| crystal | space group | method | remark | ΔHf [eV atom⁻¹] |
|---|---|---|---|---|
| MgSn2Sb2 | Cmc21 | DFT (r2SCAN) | doubtful: it includes the strain energy of another functional's geometry | 0.00 |
| Pt3CuAl4 | Pmmm, no. 47 | MS1 | doubtful: it includes the strain energy of another functional's geometry | -0.89 |